Simulation summary

When Cu2ZnSiS2Te2 in Fmm2 is calculated with SevenNet-0 (machine-learned potential), the shear modulus (Hill average) is 16.37 GPa, the Young's modulus (Hill average) is 44.79 GPa, the Poisson's ratio (Hill average) is 0.368, the longitudinal speed of sound in a polycrystal is 3.975 km/s, the transverse speed of sound in a polycrystal is 1.817 km/s and the elastic Debye temperature is 215.6 K.

When Zr2Ta2MoC5 in Cm is calculated with vdW-DF, the density of states within about 0.4 eV of the Fermi level is 0.315 states/eV per atom.